r²SCAN run on MgTl2Cl4 (I4/mmm) finished: formation energy per atom = -1.62 eV per atom
r²SCAN run on α-BiB3O6 (C2) finished: self-trapping energy for holes = 0.52 eV, self-trapped hole level depth = 2.02 eV
r²SCAN run on Lu2S3 (Pnma) finished: volume = 20.3 Å3/atom
r²SCAN run on AlLa2Si2 (Cmcm) finished: density ρ = 4.92 g/cm^3, energy above the convex hull of competing phases = 29 meV atom⁻¹, density of states at the Fermi energy = 0.42 per eV per atom